Calculated properties

HISS gives CuNi₃Sn₃ (Cm, #8) (using the AuNi₃Sn₃ cell parameters) a computed bandgap energy of 0.0 eV.
PET-OMAD-S (machine-learned potential) gives GaAlAsSb (P2/m) a Voigt–Reuss–Hill shear modulus of 26.22 GPa, a modulus of elasticity (Hill average) of 67.23 GPa, a Poisson's ratio (Voigt–Reuss–Hill average) of 0.282, an empirically estimated Vickers hardness of 3.959 GPa, a longitudinal acoustic velocity (polycrystalline average) of 4.323 km s⁻¹ and a v_t (polycrystal) of 2.382 km s⁻¹.
HSE06 predicts that CdAg₃ (Pm-3m, #221) has a DOS near E_F (about ±0.2 eV) of 0.222 states/eV per atom and an average Fermi velocity of 16.17 10⁵ m/s.
LDA predicts that NbMo₇ (P4/mmm, #123) (20 GPa) has a DOS near E_F (about ±0.2 eV) of 0.527 states/eV per atom.